First-principles data

HSE06 ΔSCF on r²SCAN geometries predicts that a lanthanum-on-zirconium substitution neighboring an yttrium-on-zirconium substitution in ordered Hf0.5Zr0.5O2 (Pc) (polar orthorhombic phase, Hf and Zr in alternate (001) planes, charge 0, atom: Y with 8 O at 2.11 to 3.06 Å, part of the defect) (remark: such values missed their lab check, which had only other elements) has an Y 3d BE shift referenced to the yttrium-on-hafnium defect with charge -1 of 0.33 eV.